First-principles data

Formula; System; Functional; Remark; Result
SiGe (F-43m) with Be on 3.12% of the Si sites (7.3×10²⁰ cm⁻³); ordered alloy, periodic array of neutral dopants, at the undoped r2SCAN lattice, no spin-orbit coupling; LAK on r²SCAN geometries; not checked against measurements; "Fermi level position below the valence band maximum 0.408 eV; CBM position above EF 1.422 eV"
GaSb (F-43m) with Si replacing 1.56% of the Sb atoms (2.7×10²⁰ cm⁻³); non-SOC calculation, ordered array of charge-neutral dopants, undoped r2SCAN+rVV10 cell parameters; r2SCAN meta-GGA; not checked against measurements; Fermi energy below the valence band edge for jellium doping of the pure host to the same hole density 0.163 eV
2H-MoS2 (P63/mmc) with Ta on 3.12% of the Mo sites (5.8×10²⁰ cm⁻³); bulk layered crystal, periodic array of neutral dopants, at the undoped r2SCAN+rVV10 lattice, no spin-orbit coupling; r²SCAN on r²SCAN+rVV10 geometries; not checked against measurements; "Fermi level position below the valence band maximum 0.294 eV; CBM position above EF 1.291 eV"
ZnSe (F-43m) with Cu on 6.25% of the Zn sites (1.4×10²¹ cm⁻³); periodic array of neutral dopants, at the undoped r2SCAN lattice, no spin-orbit coupling; HSE06 on r²SCAN geometries; not checked against measurements; Fermi energy below the valence band edge for jellium doping of the pure host to the same hole density 0.238 eV
BP (F-43m) with a substitutional beryllium concentration of 1.3×10²¹ cm⁻³ (3.12% of the boron sublattice); neutral dopants arranged periodically, fixed undoped r2SCAN cell, without spin-orbit interaction; r2SCAN meta-GGA; not checked against measurements; "Fermi level penetration into the valence band (rigid bands of the pure host, same hole density) 0.357 eV; density of states at the Fermi energy for a rigid-band model of the pristine host with equal hole density 5.9e+21 per eV per cm³"
ZnSe (F-43m) with Li replacing 1.56% of the Zn atoms (3.4×10²⁰ cm⁻³); neutral dopants arranged periodically, fixed undoped r2SCAN cell, without spin-orbit interaction; LAK on r²SCAN geometries; not checked against measurements; "Fermi level position below the valence band maximum 0.086 eV; CBM position above EF 2.422 eV"
HfS2 in space group P-3m1 doped to 3.1×10²⁰ cm⁻³ with N on the S sublattice (1.04% of sites); layered bulk crystal, periodic neutral dopants, pristine r2SCAN+rVV10 cell, no SOC; TASK on r²SCAN+rVV10 geometries; not checked against measurements; "Fermi level penetration into the valence band (rigid bands of the pure host, same hole density) 0.055 eV; density of states at the Fermi energy for a rigid-band model of the pristine host with equal hole density 5.2e+21 per eV per cm³"
beryllium-doped c-BN (F-43m) (Be on 1.56% of B sites, 1.3×10²¹ Be atoms per cm³); neutral dopants arranged periodically, fixed undoped r2SCAN cell, without spin-orbit interaction; LAK on r²SCAN geometries; not checked against measurements; Fermi energy below the valence band edge for jellium doping of the pure host to the same hole density 0.207 eV
AlSb (F-43m) with a substitutional germanium concentration of 1.1×10²¹ cm⁻³ (6.25% of the antimony sublattice); non-SOC calculation, ordered array of charge-neutral dopants, undoped r2SCAN+rVV10 cell parameters; LAK on r²SCAN geometries; not checked against measurements; "Fermi level position below the valence band maximum 0.272 eV; CBM position above EF 1.870 eV"
AlAs (F-43m) with a substitutional germanium concentration of 1.4×10²¹ cm⁻³ (6.25% of the arsenic sublattice); neutral dopants arranged periodically, fixed undoped r2SCAN cell, without spin-orbit interaction; TASK on r²SCAN geometries; not checked against measurements; "Fermi level position below the valence band maximum 0.170 eV; CBM position above EF 2.377 eV"
AlSb (F-43m) with a substitutional silicon concentration of 1.1×10²¹ cm⁻³ (6.25% of the antimony sublattice); non-SOC calculation, ordered array of charge-neutral dopants, undoped r2SCAN+rVV10 cell parameters; TASK on r²SCAN geometries; not checked against measurements; "Fermi level position below the valence band maximum 0.276 eV; CBM position above EF 2.298 eV"
P-4m2 phase of GaAlAs2 with zinc substituted for 6.25% of its aluminum atoms (6.8×10²⁰ dopants per cm³); non-SOC calculation, ordered alloy host at its undoped r2SCAN lattice constants, periodic neutral impurity array; HSE06 on r²SCAN geometries; not checked against measurements; Fermi energy below the valence band edge for jellium doping of the pure host to the same hole density 0.200 eV